Q: What does r²SCAN give for cleavage along a (001) plane doped with Ir at Mo sites in tetragonal moly disilicide in I4/mmm (C11b, Ir areal density 2.44 atoms/nm², i.e. 1 per 4 primitive cells of the cleavage plane, no net charge, cleavage between layers separated by 1.33 Å, symmetric Si termination) (remark: not checked against measurements)?
A: The change in unrelaxed cleavage energy per Ir atom with respect to the pristine crystal is -1.30 eV, the ideal cleavage strength (rigid separation) is 33.2 GPa and the peak traction change Δσ$_{max}$/σ$_{max}$,0 relative to the pure crystal is -6.0 %.